{"formula": "GeCdZn4O6", "sg": "R3", "xc": "DFT-LDA", "remark": "doubtful", "average electron effective mass [m0]": 2.00}
{"formula": "rhombohedral AlBiO3", "xc": "r2SCAN meta-GGA", "average electron effective mass [m0]": 0.38}
{"formula": "C2CaK2O6", "sg": "R-3m, No. 166", "case": "-1.5% biaxial strain in the (0001) plane, other dimensions held", "xc": "DFT-LDA", "average electron effective mass [m0]": 1.01}
{"formula": "AuCl", "case": "isolated sheet, +0.5% biaxial strain in its plane", "xc": "SCAN", "remark": "doubtful: the differences between the cells may be largely numerical noise or rounding", "average electron effective mass [m0]": 3.06}